{"formula": "CrFe3B2", "sg": "Fmm2", "xc": "r2SCAN", "bulk modulus [GPa]": 235}
{"formula": "Li5Ni3Mn2O10", "sg": "P-1", "xc": "r2SCAN+U", "bulk modulus [GPa]": 142}
{"formula": "orthorhombic Sr₂BeO₃", "sg": "Cmce, No. 64", "xc": "r2SCAN", "bulk modulus [GPa]": 107}
{"formula": "orthorhombic MgNi₆Ga₆", "sg": "Immm, No. 71", "xc": "r2SCAN", "bulk modulus [GPa]": 147}
{"formula": "tetragonal CuInGeS₄", "sg": "I4̄, No. 82", "xc": "r2SCAN+rVV10", "bulk modulus [GPa]": 51}
{"formula": "orthorhombic AgGaTeSe", "sg": "I2₁2₁2₁, No. 24", "xc": "r2SCAN", "bulk modulus [GPa]": 50}
{"formula": "monoclinic Sc₃AsTe₂", "sg": "C2/m, No. 12", "xc": "r2SCAN", "bulk modulus [GPa]": 72}
{"formula": "monoclinic MgAg₆Al₃", "sg": "P2₁/m, No. 11", "xc": "r2SCAN", "bulk modulus [GPa]": 99}
{"formula": "tetragonal Nb₄N₅", "sg": "I4/m, No. 87", "xc": "r2SCAN", "bulk modulus [GPa]": 290}
{"formula": "monoclinic Sc₅Se₇", "sg": "C2/m, No. 12", "xc": "r2SCAN", "bulk modulus [GPa]": 74}
{"formula": "tetragonal LaIr₂Zn₂", "sg": "P4/mmm, No. 123", "xc": "r2SCAN", "bulk modulus [GPa]": 130}
{"formula": "monoclinic Na₂GeS₃", "sg": "P2₁/c, No. 14", "xc": "r2SCAN", "bulk modulus [GPa]": 21}
{"formula": "orthorhombic HfCuGe", "sg": "Pnma, No. 62", "xc": "PBEsol", "bulk modulus [GPa]": 156}
{"formula": "ThPdIn", "sg": "P-62m", "xc": "r2SCAN", "bulk modulus [GPa]": 107}
{"formula": "cubic Hf₄N", "sg": "Pm3̄m, No. 221", "xc": "r2SCAN", "bulk modulus [GPa]": 153}
{"formula": "K2SO4", "sg": "Pnma", "xc": "r2SCAN", "bulk modulus [GPa]": 35}
{"formula": "K5BrCl4", "sg": "R-3m", "xc": "r2SCAN", "bulk modulus [GPa]": 18}
{"formula": "hexagonal Nd₃Dy", "sg": "P6₃/mmc, No. 194", "xc": "r2SCAN+rVV10", "bulk modulus [GPa]": 34}
{"formula": "monoclinic Cu₂HgGeTe₂Se₂", "sg": "C2, No. 5", "xc": "r2SCAN+rVV10", "bulk modulus [GPa]": 60}
{"formula": "trigonal Tm₃N₂", "sg": "P3̄m1, No. 164", "xc": "r2SCAN+D4", "bulk modulus [GPa]": 119}
{"formula": "tetragonal KPrMo₂O₈", "sg": "I4̄, No. 82", "xc": "r2SCAN", "bulk modulus [GPa]": 76}
{"formula": "rhombohedral KSmSe₂", "sg": "R3̄m, No. 166", "xc": "r2SCAN+rVV10", "bulk modulus [GPa]": 41}
{"formula": "tetragonal Hf₂Ni", "sg": "I4/mcm, No. 140", "xc": "LDA", "bulk modulus [GPa]": 153}
{"formula": "orthorhombic Dy₄HgSe₂", "sg": "Cmcm, No. 63", "xc": "r2SCAN+rVV10", "bulk modulus [GPa]": 76}
{"formula": "rhombohedral Hf₃Fe₈Sn", "sg": "R3m, No. 160", "xc": "r2SCAN", "bulk modulus [GPa]": 157}
{"formula": "cubic Mg₃Rh₄As", "sg": "Im3̄m, No. 229", "xc": "r2SCAN", "bulk modulus [GPa]": 157}
{"formula": "orthorhombic Pd₂ZnSi", "sg": "Cmcm, No. 63", "xc": "r2SCAN", "bulk modulus [GPa]": 150}
{"formula": "tetragonal CaPt₄Ga₂", "sg": "I4/mmm, No. 139", "xc": "r2SCAN", "bulk modulus [GPa]": 159}
{"formula": "MnFeCoNi", "sg": "F-43m", "xc": "r2SCAN", "bulk modulus [GPa]": 170}
{"formula": "tetragonal Na₂CdSnS₄", "sg": "I4̄, No. 82", "xc": "r2SCAN", "bulk modulus [GPa]": 30}
{"formula": "cubic CaAu", "sg": "Pm3̄m, No. 221", "xc": "r2SCAN", "bulk modulus [GPa]": 56}
{"formula": "CeNiPb", "sg": "F-43m", "xc": "r2SCAN", "bulk modulus [GPa]": 88}